{"formula": "gas-phase reaction CH3CH2SH + Si(O)(OSiH3)3 → CH3CHSH + Si(OH)(OSiH3)3", "case": "second reactant: a molecular model of a non-bridging oxygen, which is an Si-O radical; surface modeled: silica", "xc": "ωB97X-D3(BJ)", "O–H internuclear separation for the new bond in the second-listed product [angstrom]": 0.96, "MBO of the newly formed O–H bond in product 2": 0.93, "O Hirshfeld charge (reaction site, product 2) [e]": -0.31}
{"formula": "the gas-phase reaction Si(OCH3)3(CH2CH2CH3) + Si(O)(OSiH3)3 → Si(OCH3)3(CH2CHCH3) + Si(OH)(OSiH3)3", "case": "second reactant: a molecular model of a non-bridging oxygen, which is an Si-O radical; surface modeled: silica", "xc": "ωB97X-D3(BJ)", "O–H internuclear separation for the new bond in the second-listed product [angstrom]": 0.96, "MBO of the newly formed O–H bond in product 2": 0.93, "O Hirshfeld charge (reaction site, product 2) [e]": -0.31}
{"formula": "gas-phase oxidative addition Ru(cymene) + H2O → RuH(cymene)(OH)", "case": "cymene: p-cymene", "xc": "ωB97X-D3(BJ)", "d(O–H) of the reacting bond in the second reactant [angstrom]": 0.96, "Mayer bond order in reactant 2 of the O–H bond involved in the reaction": 1.00, "oxygen partial charge in reactant 2 (Hirshfeld scheme) [e]": -0.33}
{"formula": "transition state for gas-phase oxidative addition of H2O to PtCl2(CO) to give PtH(OH)Cl2(CO)", "case": "singlet pathway", "xc": "ωB97X-D3(BJ)", "r(O–H) for the bond being broken [angstrom]": 1.69, "Mayer bond order of the breaking O–H bond": 0.23, "forming Pt–O bond length [angstrom]": 1.96, "Mayer's bond order for the nascent platinum-oxygen bond": 0.76, "forming Pt–H bond length [angstrom]": 1.55, "Mayer's bond order for the nascent platinum-hydrogen bond": 0.75}
{"formula": "the transition state of the gas-phase oxidative addition MoCl4 + H2O → MoH(OH)Cl4", "case": "singlet path", "xc": "ωB97X-D3(BJ)", "r(O–H) for the bond being broken [angstrom]": 1.43, "Mayer bond order of the breaking O–H bond": 0.31, "forming Mo–O bond length [angstrom]": 2.05, "Mayer's bond order for the nascent molybdenum-oxygen bond": 0.72, "forming Mo–H bond length [angstrom]": 1.64, "Mayer's bond order for the nascent molybdenum-hydrogen bond": 0.62}
{"formula": "the gas-phase oxidative addition RhCp(CO) + H2O → RhHCp(OH)(CO)", "xc": "ωB97X-D3(BJ)", "O···H distance for the cleaved bond in the product [angstrom]": 2.44, "residual O···H Mayer bond order in the product after cleavage of that bond": 0.00, "distance between the newly bonded Rh and O atoms in the product [angstrom]": 2.00, "MBO(Rh–O) for the new bond in the product": 0.83, "distance between the newly bonded Rh and H atoms in the product [angstrom]": 1.54, "MBO(Rh–H) for the new bond in the product": 0.87}
{"formula": "oxidative addition Ru(C6H6)(g) + CH3OH(g) → RuH(C6H6)(CH3O)(g)", "xc": "ωB97X-D3(BJ)", "O···H distance for the cleaved bond in the product [angstrom]": 2.37, "residual O···H Mayer bond order in the product after cleavage of that bond": 0.04, "distance between the newly bonded Ru and O atoms in the product [angstrom]": 1.90, "MBO(Ru–O) for the new bond in the product": 0.83, "distance between the newly bonded Ru and H atoms in the product [angstrom]": 1.60, "MBO(Ru–H) for the new bond in the product": 0.91}
{"formula": "oxidative addition RhCl(PF3)(g) + H2O(g) → RhH(OH)Cl(PF3)(g)", "xc": "ωB97X-D3(BJ)", "remark": "a species has a lower, rearranged form", "O···H distance for the cleaved bond in the product [angstrom]": 2.51, "residual O···H Mayer bond order in the product after cleavage of that bond": 0.02, "distance between the newly bonded Rh and O atoms in the product [angstrom]": 1.91, "MBO(Rh–O) for the new bond in the product": 0.91, "distance between the newly bonded Rh and H atoms in the product [angstrom]": 1.50, "MBO(Rh–H) for the new bond in the product": 0.91}
{"formula": "gas-phase oxidative addition Rh(C2H4)(acac) + H2O → RhH(C2H4)(acac)(OH)", "case": "acac: acetylacetonate", "xc": "ωB97X-D3(BJ)", "remark": "a species has a lower, rearranged form", "O···H distance for the cleaved bond in the product [angstrom]": 2.66, "residual O···H Mayer bond order in the product after cleavage of that bond": 0.00, "distance between the newly bonded Rh and O atoms in the product [angstrom]": 1.93, "MBO(Rh–O) for the new bond in the product": 0.93, "distance between the newly bonded Rh and H atoms in the product [angstrom]": 1.49, "MBO(Rh–H) for the new bond in the product": 0.95}
{"formula": "oxidative addition Ru(CO)4(g) + CH3OH(g) → RuH(CH3O)(CO)4(g)", "xc": "ωB97X-D3(BJ)", "O···H distance for the cleaved bond in the product [angstrom]": 2.63, "residual O···H Mayer bond order in the product after cleavage of that bond": 0.00, "distance between the newly bonded Ru and O atoms in the product [angstrom]": 2.05, "MBO(Ru–O) for the new bond in the product": 0.72, "distance between the newly bonded Ru and H atoms in the product [angstrom]": 1.62, "MBO(Ru–H) for the new bond in the product": 0.84}
{"formula": "transition state of the gas-phase oxidative addition Rh(MeCp) + H2O → RhH(MeCp)(OH)", "case": "triplet PES", "xc": "ωB97X-D3(BJ)", "r(O–H) for the bond being broken [angstrom]": 1.48, "Mayer bond order of the breaking O–H bond": 0.33, "forming Rh–O bond length [angstrom]": 2.04, "Mayer's bond order for the nascent rhodium-oxygen bond": 0.60, "forming Rh–H bond length [angstrom]": 1.58, "Mayer's bond order for the nascent rhodium-hydrogen bond": 0.63}
{"formula": "transition state of the gas-phase oxidative addition Rh(C2H4)Cp + H2O → RhH(C2H4)Cp(OH)", "case": "singlet pathway", "xc": "ωB97X-D3(BJ)", "r(O–H) for the bond being broken [angstrom]": 1.48, "Mayer bond order of the breaking O–H bond": 0.30, "forming Rh–O bond length [angstrom]": 2.08, "Mayer's bond order for the nascent rhodium-oxygen bond": 0.55, "forming Rh–H bond length [angstrom]": 1.56, "Mayer's bond order for the nascent rhodium-hydrogen bond": 0.63}
{"formula": "gas-phase oxidative addition Rh(MeCp) + H2O → RhH(MeCp)(OH)", "xc": "ωB97X-D3(BJ)", "O···H distance for the cleaved bond in the product [angstrom]": 2.43, "residual O···H Mayer bond order in the product after cleavage of that bond": 0.03, "distance between the newly bonded Rh and O atoms in the product [angstrom]": 1.91, "MBO(Rh–O) for the new bond in the product": 0.90, "distance between the newly bonded Rh and H atoms in the product [angstrom]": 1.57, "MBO(Rh–H) for the new bond in the product": 0.92}
{"formula": "gaseous SiI3OH", "xc": "PBE0-D3(BJ)", "O-H bond length [angstrom]": 0.96, "Si-O bond length [angstrom]": 1.63, "r_min(Si–I) [angstrom]": 2.420, "r_max(Si–I) [angstrom]": 2.44}
{"formula": "SiCl3 + OH abstraction channel of the gas-phase O + SiHCl3 reaction", "xc": "ωB97X-D3(BJ)", "O–H internuclear separation for the new bond in the second-listed product [angstrom]": 0.98, "MBO of the newly formed O–H bond in product 2": 0.99, "q(O) (Hirshfeld, second product) [e]": -0.17}
{"formula": "transition state of the gas-phase oxidative addition Rh(C2H4)Cp + CH3OH → RhH(C2H4)(CH3O)Cp", "case": "singlet pathway", "xc": "ωB97X-D3(BJ)", "r(O–H) for the bond being broken [angstrom]": 1.46, "Mayer bond order of the breaking O–H bond": 0.28, "forming Rh–O bond length [angstrom]": 2.07, "Mayer's bond order for the nascent rhodium-oxygen bond": 0.47, "forming Rh–H bond length [angstrom]": 1.56, "Mayer's bond order for the nascent rhodium-hydrogen bond": 0.62}
{"formula": "the gas-phase abstraction SiH2(CH3)2 + OH → SiH2(CH2)(CH3) + H2O", "xc": "ωB97X-D3(BJ)", "O–H internuclear separation for the new bond in the second-listed product [angstrom]": 0.96, "MBO of the newly formed O–H bond in product 2": 1.00, "q(O) (Hirshfeld, second product) [e]": -0.33}
{"formula": "gaseous H2O", "case": "name: water", "xc": "ωB97X-D3(BJ)", "r(O-H) (center to ligand) [angstrom]": 0.961, "hydrogen–oxygen–hydrogen angle [degrees]": 105}
{"formula": "gas-phase oxidative addition MoCp(CO)(NO) + CH3OH → MoH(CH3O)Cp(CO)(NO)", "xc": "ωB97X-D3(BJ)", "O···H distance for the cleaved bond in the product [angstrom]": 3.48, "residual O···H Mayer bond order in the product after cleavage of that bond": 0.00, "distance between the newly bonded Mo and O atoms in the product [angstrom]": 2.00, "MBO(Mo–O) for the new bond in the product": 0.87, "distance between the newly bonded Mo and H atoms in the product [angstrom]": 1.70, "MBO(Mo–H) for the new bond in the product": 0.76}
{"formula": "gas-phase oxidative addition Ru(C2H5)Cp(CO) + H2O → RuH(C2H5)Cp(OH)(CO)", "xc": "ωB97X-D3(BJ)", "remark": "a species has a lower, rearranged form", "O···H distance for the cleaved bond in the product [angstrom]": 3.31, "residual O···H Mayer bond order in the product after cleavage of that bond": 0.00, "distance between the newly bonded Ru and O atoms in the product [angstrom]": 2.02, "MBO(Ru–O) for the new bond in the product": 0.83, "distance between the newly bonded Ru and H atoms in the product [angstrom]": 1.56, "MBO(Ru–H) for the new bond in the product": 0.78}
{"formula": "transition state for gas-phase oxidative addition of H2O to Ru(CO)4 to give RuH(OH)(CO)4", "case": "singlet pathway", "xc": "ωB97X-D3(BJ)", "r(O–H) for the bond being broken [angstrom]": 1.43, "Mayer bond order of the breaking O–H bond": 0.28, "forming Ru–O bond length [angstrom]": 2.15, "Mayer's bond order for the nascent ruthenium-oxygen bond": 0.50, "forming Ru–H bond length [angstrom]": 1.67, "Mayer's bond order for the nascent ruthenium-hydrogen bond": 0.60}
{"formula": "gas-phase reaction SiCl(CH3)3 + Si(O)(OSiH3)3 → SiCl(CH2)(CH3)2 + Si(OH)(OSiH3)3", "case": "second reactant: a molecular model of a non-bridging oxygen, which is an Si-O radical; surface modeled: silica", "xc": "ωB97X-D3(BJ)", "O–H internuclear separation for the new bond in the second-listed product [angstrom]": 0.96, "MBO of the newly formed O–H bond in product 2": 0.93, "O Hirshfeld charge (reaction site, product 2) [e]": -0.31}
{"formula": "gas-phase oxidative addition Ru(Me-amd)2(CO) + H2O → RuH(Me-amd)2(OH)(CO)", "case": "Me-amd: N,N'-dimethylacetamidinate", "xc": "ωB97X-D3(BJ)", "O···H distance for the cleaved bond in the product [angstrom]": 3.33, "residual O···H Mayer bond order in the product after cleavage of that bond": 0.00, "distance between the newly bonded Ru and O atoms in the product [angstrom]": 1.99, "MBO(Ru–O) for the new bond in the product": 0.84, "distance between the newly bonded Ru and H atoms in the product [angstrom]": 1.56, "MBO(Ru–H) for the new bond in the product": 0.76}
{"formula": "encounter complex of Co(CO)2(NO) and H2O en route to the oxidative-addition product CoH(OH)(CO)2(NO) in the gas phase", "case": "spin multiplicity 1", "xc": "ωB97X-D3(BJ)", "remark": "spin-contaminated", "O–H distance (bond broken in the reaction) [angstrom]": 0.97, "Mayer bond order (MBO) of the O–H bond cleaved during the reaction": 0.98, "cobalt–oxygen distance for the bond that the reaction forms [angstrom]": 2.20, "Mayer bond order of the Co–O bond formed in the reaction": 0.24, "cobalt–hydrogen distance for the bond that the reaction forms [angstrom]": 2.65, "Mayer bond order of the Co–H bond formed in the reaction": 0.00}